dissociation of adsorbed SiHI into SiH* and I* on Si-terminated Mo₃Si(110); harmonic transition-state theory on RPBE//rev-vdW-DF2; log₁₀ of the forward rate constant kf (s⁻¹) at 200 °C: 12.0; log₁₀ of the forward rate constant kf (s⁻¹) at 300 °C: 12.1; log₁₀ of the forward rate constant kf (s⁻¹) at 400 °C: 12.2; log10 of the backward rate constant in site⁻¹ s⁻¹ at 300 °C and unit coverages: 10.4
Mo(NH₂)(CO)₄* → Mo(NH)(CO)₄* + H* on the Mo/N-terminated β-Mo₂N(001) surface; harmonic transition-state theory on optB88-vdW//rev-vdW-DF2 (remark: the same calculation in rev-vdW-DF2 missed its lab check on barriers; only an estimate, as no saddle converged); log₁₀ of the forward rate constant kf (s⁻¹) at 200 °C: 3.8; log₁₀ of the forward rate constant kf (s⁻¹) at 300 °C: 5.7; log₁₀ of the forward rate constant kf (s⁻¹) at 400 °C: 7.0; log10 of the backward rate constant in site⁻¹ s⁻¹ at 300 °C and unit coverages: 3.9
dissociation of adsorbed SiHCH₃ into adsorbed SiCH₃ and H on Co(0001); harmonic transition-state theory on RPBE//rev-vdW-DF2; log₁₀ of the forward rate constant kf (s⁻¹) at 200 °C: 12.7; log₁₀ of the forward rate constant kf (s⁻¹) at 300 °C: 12.7; log₁₀ of the forward rate constant kf (s⁻¹) at 400 °C: 12.7; log10 of the backward rate constant in site⁻¹ s⁻¹ at 300 °C and unit coverages: 11.0
*SiH₃N(CH₃)₂ → *SiH₂N(CH₃)₂ + *H on the Ni/Si-terminated NiSi(111) facet; harmonic transition-state theory on RPBE//rev-vdW-DF2 (remark: the saddle has no imaginary mode on a rigid slab; it probably has a faster way to split; the saddle is mainly another motion than the bond's breaking); log₁₀ of the forward rate constant kf (s⁻¹) at 200 °C: 11.1; log₁₀ of the forward rate constant kf (s⁻¹) at 300 °C: 11.3; log₁₀ of the forward rate constant kf (s⁻¹) at 400 °C: 11.4; log10 of the backward rate constant in site⁻¹ s⁻¹ at 300 °C and unit coverages: 1.4; log₁₀ of the surface reaction probability per collision from the gas phase at 300 °C: -6.8
surface reaction CH₃Br(a) → CH₃(a) + Br(a) on the N termination of ε-TaN(10-11); harmonic transition-state theory on rev-vdW-DF2 (remark: this method missed its lab check on barriers); log₁₀ of the forward rate constant kf (s⁻¹) at 200 °C: 11.8; log₁₀ of the forward rate constant kf (s⁻¹) at 300 °C: 12.2; log₁₀ of the forward rate constant kf (s⁻¹) at 400 °C: 12.5; log10 of the backward rate constant in site⁻¹ s⁻¹ at 300 °C and unit coverages: -9.1; log₁₀ of the surface reaction probability per collision from the gas phase at 300 °C: 0.0
the reaction cyclo[CH(O)CH2CH2CHCHCH2CH2CH]* → cod* + O* on Ir(211), cod: 1,5-cyclooctadiene; harmonic transition-state theory on rev-vdW-DF2 (remark: this method missed its lab check on barriers); log₁₀ of the forward rate constant kf (s⁻¹) at 200 °C: 3.2; log₁₀ of the forward rate constant kf (s⁻¹) at 300 °C: 5.1; log₁₀ of the forward rate constant kf (s⁻¹) at 400 °C: 6.4; log10 of the backward rate constant in site⁻¹ s⁻¹ at 300 °C and unit coverages: -3.8
CH₂NH* → CHNH* + H* on Si-terminated TiSi(210) (b < c < a); harmonic transition-state theory on RPBE//rev-vdW-DF2; log₁₀ of the forward rate constant kf (s⁻¹) at 200 °C: 7.0; log₁₀ of the forward rate constant kf (s⁻¹) at 300 °C: 8.1; log₁₀ of the forward rate constant kf (s⁻¹) at 400 °C: 8.8; log10 of the backward rate constant in site⁻¹ s⁻¹ at 300 °C and unit coverages: 8.6; log₁₀ of the surface reaction probability per collision from the gas phase at 300 °C: -3.6
dissociation of adsorbed CH₂OH into adsorbed HCHO and H on Ru(10-15); harmonic transition-state theory on optB88-vdW//rev-vdW-DF2 (remark: the same calculation in rev-vdW-DF2 missed its lab check on barriers); log₁₀ of the forward rate constant kf (s⁻¹) at 200 °C: 8.4; log₁₀ of the forward rate constant kf (s⁻¹) at 300 °C: 9.2; log₁₀ of the forward rate constant kf (s⁻¹) at 400 °C: 9.8; log10 of the backward rate constant in site⁻¹ s⁻¹ at 300 °C and unit coverages: 3.5
dissociation of adsorbed CH₃N(C)CH₂C(CH₂)O into adsorbed CH₃N(C)CH₂C(CH)O and H on Ni(111); harmonic transition-state theory on r2SCAN+rVV10//rev-vdW-DF2 (remark: the same calculation in rev-vdW-DF2 missed its lab check on barriers); log₁₀ of the forward rate constant kf (s⁻¹) at 200 °C: 6.8; log₁₀ of the forward rate constant kf (s⁻¹) at 300 °C: 7.9; log₁₀ of the forward rate constant kf (s⁻¹) at 400 °C: 8.7; log10 of the backward rate constant in site⁻¹ s⁻¹ at 300 °C and unit coverages: 8.3
conversion of adsorbed MoCl₅ and adsorbed silicon into adsorbed MoCl₄ and adsorbed SiCl on Mo(321); harmonic transition-state theory on r2SCAN+rVV10//rev-vdW-DF2 (remark: the same calculation in rev-vdW-DF2 missed its lab check on barriers; the barrier may be far too high, as the path may not begin at the reactant's lowest pose; only an estimate, as no saddle converged); log₁₀(k1/s⁻¹), forward step, per site with θ = 1 for each adsorbed reactant, T = 200 °C: -11.4; log₁₀(k1/s⁻¹), forward step, per site with θ = 1 for each adsorbed reactant, T = 300 °C: -7.1; log₁₀(k1/s⁻¹), forward step, per site with θ = 1 for each adsorbed reactant, T = 400 °C: -4.0; log10 of the backward rate constant in site⁻¹ s⁻¹ at 300 °C and unit coverages: -6.0
SiI₃OC(CH₃)(CHC(CH₃)(O))(a) fragmentation to acac(a) + SiI₃(a) on (110)-oriented CsCl-type RuSi with Ru and Si in the terminating layer, acac: acetylacetonate; harmonic transition-state theory on rev-vdW-DF2 (remark: this method missed its lab check on barriers; a lower, chelated state may have been missed; it probably has a faster way to split; only an estimate, as no saddle converged); log₁₀ of the forward rate constant kf (s⁻¹) at 200 °C: 6.1; log₁₀ of the forward rate constant kf (s⁻¹) at 300 °C: 7.1; log₁₀ of the forward rate constant kf (s⁻¹) at 400 °C: 7.9
the reaction CH3CH(CH3)O* → CH3C(CH3)O* + H* on Si-terminated C54-TiSi2(111); harmonic transition-state theory on r2SCAN+rVV10//rev-vdW-DF2 (remark: the same calculation in rev-vdW-DF2 missed its lab check on barriers); log₁₀ of the forward rate constant kf (s⁻¹) at 200 °C: -0.4; log₁₀ of the forward rate constant kf (s⁻¹) at 300 °C: 2.0; log₁₀ of the forward rate constant kf (s⁻¹) at 400 °C: 3.7; log10 of the backward rate constant in site⁻¹ s⁻¹ at 300 °C and unit coverages: 6.2